Computed values

crystal; system; theory; remark; (+1/−1) thermodynamic transition level below the conduction band edge [eV]
Cl_O in low-density a-InGaZnO4 (5.53 g/cm³); nearest neighbors of the original O atom: Ga (1.86 Å), Zn (1.94 Å), In (2.32 Å), In (2.40 Å); r2SCAN; "a learned potential made the glass; not checked against measurements; one site in one model; in a larger cell the conduction band may take its electrons; the ion has left its site, so it's more like an interstitial near a neutral vacancy; includes a lasting rearrangement of the glass; a lower form of another sort isn't counted"; -0.41